formula	symmetry	system	functional	atomic magnetic moment of ruthenium [Bohr magnetons]	V_rel [Å^3]	shortest ruthenium-aluminum distance [angstrom]	shortest ruthenium-tantalum distance [angstrom]
Ta2AlC (tantalum aluminum carbide)	P63/mmc	Ru_i center	DFT-r2SCAN	0.0	12.1	2.30	2.63